Calculated properties

formula; space group; case; theory; strong-absorption onset (α = 10 μm⁻¹) [eV]; reflectance (589 nm) [%]; refractive index at 589 nm; extinction coefficient at 589 nm; refractive index at 193 nm; extinction coefficient at 193 nm; lab value
SrVSbO₆; P1; -; HSE06; 3.888; 12.48; 2.092; 0.000; 2.150; 0.959; -
LuAlB₂O₆; R3̄; (0001) in-plane biaxial strain of +0.8%; HSE06; 8.139; 7.002; 1.720; 0.000; 1.897; 0.000; -
hexagonal LiO; P63/mmc; +1.5% uniaxial strain along [1-100], other dimensions held; HSE06; 6.979; 5.516; 1.614; 0.000; 1.781; 0.106; -
chalcopyrite CuGaSe₂; -; (110) in-plane biaxial strain of +0.8%; PBEsol; 1.454; 33.16; 3.078; 1.338; 2.036; 2.100; unstrained CuGaSe2 (I-42d): refractive index = 2.74 (single crystal, at 2480 nm, at 0.5 eV)
alpha-PbO2-type SnO₂; Pbcn; (100) in-plane biaxial strain of -1.5%; r2SCAN; 4.224; 12.19; 2.073; 0.002; 2.250; 0.524; unstrained SnO2 (P42/mnm): refractive index = 2.1
andalusite (Al₂SiO₅); -; at 16 GPa; r2SCAN; 8.639; 5.692; 1.627; 0.000; 1.782; 0.016; Al2SiO5 (andalusite, Pnnm) at ambient pressure: refractive index = 1.639 (at 589 nm, mean over directions)
Mg2Cd2S3Se; R3m; -; HSE06; 4.106; 14.73; 2.246; 0.000; 2.778; 1.339; -
SrZrTeO₆; P312; at 6 GPa; r2SCAN; 4.785; 10.19; 1.938; 0.000; 2.150; 0.490; -